AgCdGaTe3 in C2221 | hybrid DFT (HSE06) | heat of formation -0.46 eV atom⁻¹
P3 Pd2 Sr3 in Cmcm | r2SCAN, from the optical spectrum | ħω_p (Drude) 2.45 eV
Mg1 O5 V2 in Cmcm | r2SCAN+U, with HSE06's ε∞ | highest phonon frequency at Γ with the non-analytical term correction 1091 cm⁻¹ | maximum principal refractive index n_max 1.87
silicon dicarbodiimide in Pn-3m | DD-r2SCANH | computed band gap 7.60 eV
TiTe4 in P4/mcc, (111) surface | r2SCAN+rVV10 | work function Φ 4.77 eV
MgZnS2 in I-42d | hybrid DFT (HSE06) | computed band gap 3.89 eV
In2GeSe in I-42d | r2SCAN+rVV10 | G 22 GPa | Young modulus 57 GPa
Al1 Ge5 Lu1 Mn6 in P6mm, (0001) slab | DFT (r2SCAN) | surface energy per unit area 1.45 J/m^2